| crystal | case | theory | remark | result |
|---|---|---|---|---|
| A-type lanthanum sesquioxide | point defect Sn_La, ground-state configuration in each charge state | r2SCAN | not checked against measurements | charge-state +1 relaxation volume, Fermi level pinned to the valence band edge -1.8 Å^3; relaxation volume of the defect with charge +1, electron chemical potential at the CBM -1.5 Å^3; strain derivative of the defect formation energy, dE_f/dε, for biaxial tension in the (001) plane, q = +1, EF at the VBM 171 meV/%; dE_f/dε for uniaxial stress ∥ [100] (ε > 0 in tension, q = +1, EF = E_VBM, min. over orientations) 33 meV/%; strain coefficient of the formation energy (tension positive) for uniaxial loading along [100] with free lateral relaxation, most positive over orientations, charge +1, Fermi level at EV 33 meV/% |
| Si(100)-(2×1):H with one H per dimer atom | reaction hexyne → C6H10* (in which the surface's Si-Si bond parts; hexyne = 3-hexyne), surface cell area 1.18 nm² | r²SCAN+rVV10 | - | C-Si distance at the transition state (a bond that the reaction forms, shorter of two) 2.11 Å; C-Si distance at the transition state (a bond that the reaction forms, longer of two) 2.82 Å; Si-Si separation in the transition state, bond broken in the reaction 2.98 angstrom; lower bound on the imaginary frequency of the transition state 125 cm-1 |
| H interstitial in amorphous In-Ga-O (In:Ga = 1:1) | model 2 (180 atoms/cell), Fermi level at EC, reservoir ½H2 | DD-PBE0 | a learned potential made the glass; not checked against measurements; includes a lasting rearrangement of the glass | energy of formation at the most favourable site as a hydroxyl group with two neighbouring trapped electrons (charge -1) 0.25 eV |
| addition WO2Cl2(g) + N2H4(g) → WO(NH2NH)(OH)Cl2(g) | - | ωB97X-D3(BJ) | - | hydrogen–nitrogen distance across the broken bond in the product 4.09 angstrom; Mayer bond order (MBO) of the cleaved H–N bond in the product 0.00; distance between the newly bonded W and N atoms in the product 1.96 angstrom; MBO(W–N) for the new bond in the product 1.53; distance between the newly bonded H and O atoms in the product 0.96 angstrom; MBO(H–O) for the new bond in the product 0.93 |